First-principles data

An N atom (bonded to 2 C and Si, and to Al of the surface) of intact adsorbed SiH3(NiPr2) on clean (10-10)-oriented AlN surface (at a coverage of 1.08/nm²) was studied in HSE06 ΔSCF on r2SCAN+rVV10 geometries (remark: not checked against measurements; at best metastable, as a reacted form is lower), where its chemical shift of the nitrogen 1s binding energy relative to nitrogen bound to 2 C and Si in SiH3(NiPr2) vapour equals 1.23 eV.
Within r2SCAN ΔSCF, the Ca_Ga–Ge_Ga center in GaN (charge 0, atom: N with 1 Ge at 1.83 Å, 2 Ga at 1.93 Å and 1 Ca at 2.25 Å, 1.8 Å from the defect) (remark: such values missed their lab check) is found to have a N 1s core-level shift relative to the perfect crystal of -0.25 eV, an initial-state contribution to the N 1s core-level shift relative to the perfect crystal of -0.40 eV and a final-state term of the N 1s CLS (referenced to the defect-free bulk) of 0.15 eV.
Within HSE06 ΔSCF on r2SCAN+rVV10 geometries, an N atom (in C8H17Cu2N2; bonded to 2 C and Cu; one of 2 alike) of the adsorbed product of the step O-H* + [Cu(iPr-amd)]2 → O-Cu2(iPr-amd)* + HiPr-amd (iPr-amd = N,N'-diisopropylacetamidinato) on hydroxylated (0001) surface of α-Al2O3 with a bridging OH density of 15.3 nm⁻² (at a coverage of 0.73/nm²) (remark: not checked against measurements; the product may have lower forms) is found to have a core-level N 1s binding-energy shift (relative to N bonded to 2 C and Cu in gaseous [Cu(iPr-amd)]2) of -0.50 eV.
Within r2SCAN ΔSCF on r2SCAN+rVV10 geometries, an N atom (in C2CoNO3; bonded to O and Co, and to Ir of the surface) of reacted Co(CO)3(NO) (split into C2CoNO3 (on Ir) and CO (on Ir)) on uncovered (111) face of iridium (at a coverage of 0.98/nm²) (remark: not checked against measurements; other products may be lower) is found to have a N 1s CLS with the bare substrate's work function added, vs. gaseous Co(CO)3(NO) (N site bonded to O and Co) of -2.71 eV, an initial-state part of the N 1s shift (relative to N bonded to O and Co in gaseous Co(CO)3(NO), after adding the adsorbate-free surface's work function) of 0.44 eV and a final-state (screening) part of the N 1s shift (relative to N bonded to O and Co in gaseous Co(CO)3(NO), after adding the adsorbate-free surface's work function) of -3.15 eV.
Within r2SCAN ΔSCF on r2SCAN+rVV10 geometries, an N atom (bonded to H, C and N; donating an H bond to O) of intact adsorbed 1,2,4-triazole on hydroxylated m-ZrO2(-111) slab with 4.5 bridge-bonded OH per nm² of surface (at a coverage of 0.75/nm²) (remark: not checked against measurements) is found to have a core-level N 1s binding-energy shift (relative to N bonded to H, C and N in gaseous triazole) of -1.42 eV, an initial-state part of the N 1s shift (relative to N bonded to H, C and N in gaseous triazole) of 0.01 eV and a final-state (screening) part of the N 1s shift (relative to N bonded to H, C and N in gaseous triazole) of -1.43 eV.
An N atom (bonded to 2 C and Hf; one of 3 alike) of intact adsorbed Hf(NMe2)4 on amorphous Si3N4 with 4.3 F and 4.3 NH per nm² (coverage 0.86 per nm²) was studied in PBEsol ΔSCF on r2SCAN+rVV10 geometries (remark: not checked against measurements; one small patch, and a learned potential made the glass; the surface is metastable, as it has a lower form), where its N 1s binding energy shift relative to N bonded to 2 C and one Hf in gas-phase TDMAH equals -0.12 eV.
Within PBEsol ΔSCF on r2SCAN+rVV10 geometries, an N atom (bonded to 2 C and Hf) of intact adsorbed HfCp(NMe2)3 on fluorinated monoclinic HfO2(001), with 7.6 bridging F per nm² (coverage 0.95 per nm²) (remark: not checked against measurements; one of several forms of this termination; the surface is metastable, as it has a lower form) is found to have a N 1s core-level shift (CLS) vs. N bonded to 2 C and Hf in gas-phase CpHf(NMe2)3, averaged over 3 such atoms of 0.50 eV.
Within HSE06 ΔSCF, an N atom (bonded to 3 Si at 1.71 to 1.78 Å; 4.8 Å from the defect's centre; 5.3 Å into the amorphous Si3N4 from the interface at the N face (000-1) of GaN) at an N vacancy (charge 0; spin moment 1 μB; 5.1 Å into the amorphous Si3N4 from the interface at the Ga face (0001) of GaN) in a stack of Si3N4/GaN (polar faces) (remark: atoms' shifts narrowly missed their lab check; one small model of the interface; the mean of any spin-split line; includes a wider rearrangement of the stack; atoms move off their sites; a lower structure may be missing; includes this model's interface dipole) is found to have an E_B(N 1s) − ⟨E_B⟩(N 1s inside defect-free GaN) of -0.16 eV.
Within RPBE ΔSCF on r2SCAN+rVV10 geometries, an N atom (bonded to 3 C and Al) of intact adsorbed AlH3(NMe3) on uncovered (110) face of molybdenum (at a coverage of 0.89/nm²) (remark: not checked against measurements; at best metastable, as a reacted form is lower; the hole is probably overscreened in this small cell) is found to have a core-level N 1s binding-energy shift (relative to N bonded to 3 C and Al in gaseous AlH3(NMe3), after adding the adsorbate-free surface's work function) of 0.04 eV.
Within PBEsol ΔSCF on r2SCAN+rVV10 geometries, an N atom (bonded to H and 2 C, and to Cu of the surface) of intact adsorbed HNEt2 on uncovered (111) face of copper (at a coverage of 1.14/nm²) (remark: not checked against measurements) is found to have a core-level N 1s binding-energy shift (relative to N bonded to H and 2 C in gaseous HNEt2, after adding the adsorbate-free surface's work function) of -0.04 eV.
Within HSE06 ΔSCF on r2SCAN+rVV10 geometries, an N atom (in C12H31GaN3; bonded to 2 C and Ga) of reacted Ga(NEt2)3 (turned into C12H31GaN3 (with H from the slab, on O)) on (101)-oriented α-cristobalite SiO2 with a single-silanol surface concentration of 4.9 × 10¹⁴ cm⁻² (at a coverage of 0.61/nm²) (remark: not checked against measurements; other products may be lower) is found to have a core-level N 1s binding-energy shift (relative to N bonded to 2 C and Ga in gaseous Ga(NEt2)3) of -0.02 eV.
An N atom (in C6H18N3Zr; bonded to 2 C and Zr; accepting an H bond from O; one of 3 alike) of the adsorbed product of the step O-H* + Zr(NMe2)4 → O-Zr(NMe2)3* + HNMe2 on hydroxylated hexagonal La2O3(0001) (10.0 OH/nm²) (at a coverage of 0.83/nm²) was studied in r2SCAN ΔSCF on r2SCAN+rVV10 geometries (remark: not checked against measurements; one of several forms of this termination; the surface is metastable, as it has a lower form; the product may have lower forms; a little less sure, as it converged slowly), where its N 1s BE shift vs. N bonded to 2 C and Zr in TDMAZ vapor equals -1.91 eV and its final-state contribution to the N 1s core-level shift vs. N bonded to 2 C and Zr in gas-phase Zr(NMe2)4 equals -0.84 eV.
Within r2SCAN ΔSCF on HSE06 geometries, an N atom (bonded to 3 Si at 1.72 to 1.78 Å; 4.2 Å from the defect's centre; 0.3 Å into the amorphous Si3N4 from the interface) at a Si vacancy (charge -1; spin moment 1 μB; 3.8 Å into the Si from the interface) in a stack of Si(001)–Si3N4 interface (remark: atoms' shifts narrowly missed their lab check; one small model of the interface; the mean of any spin-split line; atoms move off their sites) is found to have a ΔBE (N 1s, same atom, with defect minus without) of -0.41 eV.
An N atom (bonded to 3 Si at 1.69 to 1.83 Å; 3.5 Å from the defect's centre; 0.3 Å into the Si from the interface) at an N vacancy (charge +1; 3.2 Å into the amorphous Si2N2O from the interface) in a stack of Si(001)–Si2N2O interface was studied in r2SCAN ΔSCF on HSE06 geometries (remark: atoms' shifts narrowly missed their lab check; one small model of the interface), where its ΔBE (N 1s, same atom, with defect minus without) equals 0.69 eV.
An N atom (bonded to 2 Si at 1.72 to 1.77 Å and 1 Ga at 1.96 Å; 0.0 Å from the defect's centre; 1.3 Å into the amorphous Si3N4 from the interface at the metal face (0001) of Al0.25Ga0.75N) at an N dangling bond (backed by two Si and one Ga) (charge -1; 1.3 Å into the amorphous Si3N4 from the interface at the metal face (0001) of Al0.25Ga0.75N) in a stack of Si3N4/Al0.25Ga0.75N (polar faces) was studied in r2SCAN ΔSCF on HSE06 geometries (remark: atoms' shifts narrowly missed their lab check; one small model of the interface; includes this model's interface dipole), where its E_B(N 1s) − ⟨E_B⟩(N 1s inside defect-free Al0.25Ga0.75N) equals -0.70 eV.
B on N's site in BN (F-43m) (charge +4, atom: N with 5 B at 1.53 to 1.80 Å, 1.6 Å from the defect) was studied in HSE06 ΔSCF on r2SCAN geometries (remark: such values missed their lab check), where its N 1s core-level shift relative to the perfect crystal equals 3.67 eV.
Within r2SCAN ΔSCF on r2SCAN+rVV10 geometries, an N atom (in C11H24HfN3, which has no bond to the surface; bonded to H, 2 C and Hf) of reacted HfCp(NMe2)3 (turned into C11H24HfN3 (with H from the slab, with no bond to the surface)) on 1 ML H(fcc)/Ru(0001) (at a coverage of 0.99/nm²) (remark: not checked against measurements; other products may be lower; the hole is probably overscreened in this small cell; a charge-transfer final state, so the main line may lie higher) is found to have a core-level N 1s binding-energy shift (relative to N bonded to 2 C and Hf in gaseous HfCp(NMe2)3, a mean over 3 such atoms, after adding the adsorbate-free surface's work function) of 3.03 eV and a final-state (screening) part of the N 1s shift (relative to N bonded to 2 C and Hf in gaseous HfCp(NMe2)3, a mean over 3 such atoms, after adding the adsorbate-free surface's work function) of -1.24 eV.
An N atom (in C10H24N3W; bonded to C and W) of the adsorbed product of the step W(NtBu)2(NMe2)2 → W(NtBu)2(NMe2)* + NMe2* on clean (100)-oriented TiN surface (at a coverage of 0.86/nm²) was studied in PBEsol ΔSCF on r2SCAN+rVV10 geometries (remark: not checked against measurements; the product may have lower forms), where its core-level N 1s binding-energy shift (relative to N bonded to C and W in gaseous W(NtBu)2(NMe2)2, after adding the adsorbate-free surface's work function) equals -1.77 eV.